Pbca HfO2(011) on P-6m2 WN(0001) was studied in r²SCAN+rVV10 (remark: this method missed its lab check), where its electronic contribution to the film's out-of-plane dielectric constant equals 4.80.
cubic HfO₂(110) (distorted by relaxation) on top of Fe(110) was studied in r²SCAN+rVV10 (remark: this method missed its lab check), where its electronic contribution to the film's out-of-plane dielectric constant equals 4.56.
Pca21 HfO2(110) on Fm-3m Ag(110) was studied in r²SCAN+rVV10 (remark: this method missed its lab check), where its electronic contribution to the film's out-of-plane dielectric constant equals 4.78.
YAlO₃(001) on top of Ir(110) was studied in r²SCAN+rVV10 (remark: this method missed its lab check), where its electronic contribution to the film's out-of-plane dielectric constant equals 3.94.